Simulation summary

Formula  Symmetry  Method  Result
Hf4RuCu  P4/mmm  r2SCAN meta-GGA  Bader volume averaged over Hf sites 17.6 Å³; Bader volume averaged over Ru sites 21.9 Å³; Bader volume averaged over Cu sites 18.9 Å³
monoclinic U₃Tl₂CsSe₈  Cm  r2SCAN+rVV10  Bader volume averaged over Cs sites 39.8 Å³; Bader volume averaged over Tl sites 37.5 Å³; Bader volume averaged over U sites 20.7 Å³; Bader volume averaged over Se sites 37.8 Å³
ZrTaMnFe  F-43m  r2SCAN meta-GGA  Bader volume averaged over Zr sites 12.8 Å³; Bader volume averaged over Ta sites 16.1 Å³; Bader volume averaged over Mn sites 15.2 Å³; Bader volume averaged over Fe sites 15.5 Å³
tetragonal Pd₉TiY₂  P4/mmm  r2SCAN meta-GGA  Bader volume averaged over Y sites 13.1 Å³; Bader volume averaged over Ti sites 9.8 Å³; Bader volume averaged over Pd sites 17.8 Å³
triclinic PbKO₂  P1̄  r2SCAN meta-GGA  Bader volume averaged over K sites 19.0 Å³; Bader volume averaged over Pb sites 20.5 Å³; Bader volume averaged over O sites 15.7 Å³
orthorhombic Y₃SbAs₂  Immm  r2SCAN+rVV10  Bader volume averaged over Y sites 16.0 Å³; Bader volume averaged over Sb sites 39.6 Å³; Bader volume averaged over As sites 34.6 Å³
CoCr3(PO4)4  Pm  r2SCAN+U  Bader volume averaged over Co sites 7.9 Å³; Bader volume averaged over Cr sites 7.9 Å³; Bader volume averaged over P sites 2.7 Å³; Bader volume averaged over O sites 13.5 Å³
orthorhombic MgCu₂F₆  Pnnm  r2SCAN+U  Bader volume averaged over Cu sites 9.3 Å³; Bader volume averaged over Mg sites 4.5 Å³; Bader volume averaged over F sites 13.9 Å³
tetragonal UPtBa₂S₆  I4/m  r2SCAN+rVV10  Bader volume averaged over Ba sites 26.9 Å³; Bader volume averaged over Pt sites 19.0 Å³; Bader volume averaged over U sites 17.2 Å³; Bader volume averaged over S sites 26.3 Å³
hexagonal Ca₂NI  P6₃/mmc  r2SCAN meta-GGA  Bader volume averaged over Ca sites 13.8 Å³; Bader volume averaged over N sites 23.1 Å³; Bader volume averaged over I sites 40.3 Å³
monoclinic Pd₅Ba₁₂O₂  C2/m  r2SCAN meta-GGA  Bader volume averaged over Ba sites 35.6 Å³; Bader volume averaged over Pd sites 46.4 Å³; Bader volume averaged over O sites 18.2 Å³
tetragonal ZnFe₃Mn₂  P4/mmm  r2SCAN meta-GGA  Bader volume averaged over Mn sites 12.3 Å³; Bader volume averaged over Fe sites 13.1 Å³; Bader volume averaged over Zn sites 13.1 Å³
monoclinic Zn₆PdMg  C2/m  r2SCAN meta-GGA  Bader volume averaged over Mg sites 5.9 Å³; Bader volume averaged over Pd sites 20.2 Å³; Bader volume averaged over Zn sites 16.0 Å³
tetragonal HfMg₄Sc₅  P4/mmm  r2SCAN meta-GGA  Bader volume averaged over Sc sites 18.2 Å³; Bader volume averaged over Mg sites 27.0 Å³; Bader volume averaged over Hf sites 35.3 Å³
monoclinic Cs₂H₂P₂O₇  C2/c  r2SCAN meta-GGA  Bader volume averaged over Cs sites 35.8 Å³; Bader volume averaged over H sites 1.3 Å³; Bader volume averaged over P sites 3.0 Å³; Bader volume averaged over O sites 17.9 Å³
monoclinic K₄Cm₂(CO₃)₃F₄  C2  r2SCAN meta-GGA  Bader volume averaged over K sites 19.1 Å³; ⟨V_Bader⟩(Cm) 16.6 Å³; Bader volume averaged over C sites 3.5 Å³; Bader volume averaged over O sites 15.3 Å³; Bader volume averaged over F sites 16.2 Å³